Computed values

We ran HSE06 hybrid DFT on a F interstitial in greenockite (cadmium sulphide) and found that its distance from the F atom to its nearest neighbour, S (charge +1) is 1.66 Å.